First-principles data

1. TiMoS5 in #6: DFT (PBEsol) near-Fermi-level density of states (DOS, window half-width ≈ 0.2 eV) 0.595 states/eV per atom
2. NiAl2 in #164, ε_biax = +1.5% in the (0001) plane, all other strains zero: DFT (r2SCAN) near-Fermi-level density of states (DOS, window half-width ≈ 0.2 eV) 0.401 states/eV per atom, strain-induced change in total energy 5.423 meV/atom, average in-plane stress (tensile positive) 4.221 GPa
3. BaIr2B2 in #139: LDA (VWN) near-Fermi-level density of states (DOS, window half-width ≈ 0.2 eV) 0.257 states/eV per atom
4. Ni3Si in Pm-3m, +3.6% biaxial strain in the (111) plane: DFT (r2SCAN) (remark: doubtful) near-Fermi-level density of states (DOS, window half-width ≈ 0.2 eV) 0.453 states/eV per atom
5. CaNi2As2 in #139: DFT (LDA) near-Fermi-level density of states (DOS, window half-width ≈ 0.2 eV) 0.514 states/eV per atom
6. PtAgCuTa in #47: DFT (r2SCAN) (remark: doubtful) near-Fermi-level density of states (DOS, window half-width ≈ 0.2 eV) 0.665 states/eV per atom, Fermi-surface average of vF 3.825 10⁵ m/s
7. TiTaRu2 in #123: DFT (r2SCAN) near-Fermi-level density of states (DOS, window half-width ≈ 0.2 eV) 0.724 states/eV per atom, Fermi-surface average of vF 3.138 10⁵ m/s
8. orthorhombic NiGe in #62, biaxially strained by +1% in the (010) plane: rev-vdW-DF2 near-Fermi-level density of states (DOS, window half-width ≈ 0.2 eV) 0.336 states/eV per atom